The (110) surface of Nb4N5 (space group I4/m) (4.8 Å film) was studied in DFT (r2SCAN), where its nearest-neighbor distance averaged over all atoms equals 2.005 Å, its distance between the top and bottom atomic planes of the slab equals 4.253 Å and its minimum interatomic distance equals 1.962 Å.

Within BEEF-vdW, the V5Ru2(100) surface (space group C2/m, #12) (slab thickness = 13.9 Å) (remark: doubtful: it includes the strain energy of another functional's geometry) is found to have a specific surface energy of 3.15 J m-2.

HfPtPd2 (space group Cmcm, #63) was studied in r2SCAN+SOC (remark: doubtful: it includes the strain energy of another functional's geometry), where its E_form equals -0.96 eV/atom.

the Fe6PdNi5(010) surface (space group Cmmm, #65) (slab thickness = 10.6 Å) was studied in DFT (r2SCAN), where its specific surface energy equals 2.55 J m-2.

Within DFT (r2SCAN), the YbNi2Si2(100) surface (space group I4/mmm, #139) (slab thickness = 7.8 Å) is found to have a workfunction of 4.19 eV.

Carbon-site fluorine in HfZrCS (space group P-6m2, #187) (1-in-8 replacement) was studied in DFT (r2SCAN), where its N(E) within ~0.4 eV of EF equals 0.287 states/eV per atom.

Within r2SCAN+SOC, the (001) surface of Ti5Ru6Sb (space group Immm) (6.5 Å film) (remark: doubtful: it includes the strain energy of another functional's geometry) is found to have a specific surface energy of 2.94 J m-2.

Within rMS-RPBEl, the (110) surface of RhCo2Ni (space group P4mm) (7.2 Å film) is found to have a workfunction of 4.45 eV.

Neutral antisite calcium on the palladium sublattice (site 2 of 3) in Ca2Pd4CuAs3 (space group P-4m2, #115) (30-atom supercell, elemental reference states) was studied in MACE-MPA-0 (machine-learned potential), where its energy of formation equals -0.19 eV.

the Ba2AuSe(001) surface (space group Cmcm, #63) (slab thickness = 11.8 Å) was studied in hybrid DFT (HSE06), where its N(E) within ~0.2 eV of EF equals 0.530 states/eV per atom.

A neutral platinum-site vacancy (11-fold site) in ScPt5Si (space group P4/mmm, #123) (28-atom host supercell) was studied in TM, where its N(E) within ~0.4 eV of EF equals 0.332 states/eV per atom.

Within DFT (PBEsol), Ag4Cu2Ni3 (space group Cm, #8) is found to have an atomic volume of 13.4 Å3/atom.